Within ωB97M-V//ωB97X-D3(BJ), the gas-phase dissociation SnF(hmds)⁺ → Sn(hmds)⁺ + F (hmds: bis(trimethylsilyl)amido) (remark: not checked against measurements) is found to have a D(0 K) of 2.93 eV. Within ωB97M-V//ωB97X-D3(BJ), the gas-phase dissociation HfI(NMe2)⁺ → HfI + NMe2⁺ (rearranged) (remark: not checked against measurements) is found to have a D(0 K) of 3.30 eV.